ordered ZrS0.5Se1.5 (Pmn2_1), 2D form, 4-layer slab / HSE06+D3 / mean distance to the nearest neighbour 2.618 Å / height between the outermost atoms 21.95 Å / mean spacing of the layers 6.260 Å
Sc3GeS2(001) surface (Immm), 11.2 Å thick film / r2SCAN meta-GGA / mean distance to the nearest neighbour 2.607 Å / distance between the film's outermost nuclei 9.507 Å / shortest distance between two atoms 2.549 Å
MnBiS2Br (C2/m), (100) surface, 6.2 Å film / HSE06 hybrid DFT (remark: not the ground state) / mean distance to the nearest neighbour 2.525 Å / distance between the film's outermost nuclei 4.881 Å / shortest distance between two atoms 2.440 Å
PtSeTe(11-20) surface (P3m1), 5.9 Å thick film / DFT (PBEsol) / mean distance to the nearest neighbour 2.510 Å / distance between the film's outermost nuclei 3.738 Å / shortest distance between two atoms 2.427 Å